Computed values

compound & space group & system & method & remark & result \\
\hline
AgSn & P6̄m2 & lattice fixed to that of AgAl & DFT-PBEsol & - & electronic density of states near the Fermi level (within about 0.2 eV) 0.332 states/eV per atom; mean magnitude of the group velocity on the Fermi surface 13.30 10⁵ m/s \\
Zr₂TiMoTe₈ & P2/m & - & PET-OMat-S (machine-learned potential) & doubtful: it includes the strain energy of another functional's geometry & formation energy from the elements -0.61 eV/atom \\
PdAuAg₂ & Pmm2 & (001) plane strained biaxially by -3% & DFT-PBEsol & doubtful & strain energy per atom 21.86 meV atom⁻¹ \\
InNb₂AsS₄ & P3̄m1 & - & WC & - & calculated band gap 0.00 eV \\
PbCd₂S₃ & Cc & ordered variant in P1 & DFT-PBE & - & formation energy from the elements -0.54 eV/atom \\
BaPO3 & P21/c & +1.5% uniaxial strain along [100] & DFT-PBE & - & volume per atom 18.0 Å³ per atom \\
SnZnTe₂ & P6̄m2 & - & rev-vdW-DF2 & - & theoretical density 4.937 g/cm³; average nearest-neighbour interatomic distance 2.766 Å; unit-cell edge length a 4.292 Å; lattice parameter c 18.52 Å; average nearest-neighbor distance at the 3-coordinate Te site 2.766 Å \\
ordered W₀.₇₅Mo₀.₂₅O₃ & P4mm & - & DFT (LDA) & doubtful: it includes the strain energy of another functional's geometry & formation energy from the elements -2.45 eV/atom \\